Task: estimate the SevenNet-0 (machine-learned potential) result for Br3F3K2S in Fmm2, orthorhombic (remark: doubtful: it relaxed to a cell whose proportions differ from the given one's by over 8%).
Answer: formation energy from the elements -1.45 eV/atom

Task: estimate the PET-MAD-S 1.6 (machine-learned potential) result for germanium monoselenide in P6_3mc, hexagonal (remark: doubtful: it includes the strain energy of another functional's geometry).
Answer: formation energy from the elements 0.00 eV/atom
As measured, GeSe (Pnma) has a formation enthalpy of -50.3 kJ/mol (298.15 K).

Q: What does r²SCAN give for HfZr2Pd4Ge2Si2 in Immm?
A: The formation energy from the elements is -0.85 eV/atom.

Task: estimate the r²SCAN result for AgPd2Sr2 in Immm, orthorhombic.
Answer: formation energy from the elements -0.56 eV/atom